DFT results

* 4H-silicon carbide (No. 186), iridium incorporated on the silicon sublattice, polytype: 4H, site: Si (hexagonal), charge: +1 e: PBEsol (partly with r²SCAN force constants) + T-matrix (remark: not checked against measurements; the defect's scattering is probably a little low; a weak resonance can come from the cell's size; from a small supercell, whose images affect the defect strongly; the force constants are rough) resonance frequency for phonon scattering 3.2 THz